Calculated properties

Formula  Space group  Case  Functional  Remark  Result
monoclinic zirconium oxide  P2₁/c  F-Ge pair (Fᵢ–Ge_{Zr})  DFT-HSE06  Ge_Zr–F_i(+2) can rearrange into a lower defect; Ge_Zr–F_i can rearrange into a lower defect; the host may rearrange around Ge_Zr–F_i(+2); F_i(+1) can rearrange into a lower defect; F_i can rearrange into a lower defect  complex binding energy (positive means attraction) for Fermi level at the host's own trapped hole's level 0.14 eV
wurtzite GaN  P63mc  Fe on Ga's site next to interstitial F  DFT-HSE06  Fe_Ga–F_i can rearrange into a lower defect; F_i can rearrange into a lower defect  complex binding energy (positive means attraction) for Fe_{Ga}⁰ + Fᵢ⁰ -> (Fe_{Ga}–Fᵢ)⁰ 0.47 eV; complex binding energy (positive means attraction) for Fe_{Ga}⁰ + Fᵢ⁻ -> (Fe_{Ga}–Fᵢ)⁻ 0.21 eV